Simulation summary

When CaYSc2S4 (space group P2/m) is calculated with r²SCAN, the nearest neighbours (Sc–S) is 2.64 Å, the nearest neighbours (Y–S) is 2.75 Å and the nearest neighbours (Ca–S) is 2.76 Å.
When KCuMnS3 (space group P21/m) is calculated with r²SCAN, the volume is 20 Å³ per atom.
We ran r2SCAN+rVV10 on Ba2RhIn (space group Cm) and found that its formation energy is -0.4 eV per atom.
When CuMnVO4 (space group Cmcm) is calculated with r2SCAN+U, the electrons per atom (filled shells, O 2p) is 5.0 and the band centre from the valence band top (filled shells, O 2p) is -4.99 eV.
When Mg3AuZn2 (space group Cmmm) is calculated with r²SCAN, the nearest neighbours (Mg–Au) is 2.80 Å and the nearest neighbours (Mg–Zn) is 2.82 Å.
We ran r2SCAN+rVV10 on La6AuS5 (space group C2/m) and found that its formation energy is -2.2 eV per atom.
We ran r²SCAN on BaNi2As2 (space group C2/c) and found that its states at the Fermi level per eV per atom of its element (Ba 5d) is 0.41, its states at the Fermi level per eV per atom of its element (Ni 3d) is 0.84, its states at the Fermi level per eV per atom of its element (As 4s) is 0.037 and its states at the Fermi level per eV per atom of its element (As 4p) is 0.55.
When Sr8PdPtAu2 (space group P2/m) is calculated with r²SCAN, the formation energy is -0.6 eV per atom.
When TiRuRhPt (space group Pmmm) is calculated with r²SCAN, the elastic constant (C44) is 183 GPa, the elastic constant (C55) is 192 GPa and the elastic constant (C66) is 207 GPa.
We ran r2SCAN+U+rVV10 on AgCo2Br6 (space group C2/c) and found that its mean Bader charge (Ag) is 0.67 e, its mean Bader charge (Co) is 1.09 e and its mean Bader charge (Br) is -0.47 e.
When NaAgUSe3 (space group Cmcm) is calculated with r2SCAN+rVV10, the electron density of states mass is 14 m_e, the effective density of conduction states at 300 K is 1.3e+21 per cm³, the distance to the next conduction band of its spin is 0.00 eV, the hole mass is 2.4 m_e, the hole density of states mass is 2.2 m_e and the effective density of valence states at 300 K is 8.3e+19 per cm³.
We ran r²SCAN on Ti2Ni21B6 (space group Fm-3m) and found that its formation energy is -0.4 eV per atom.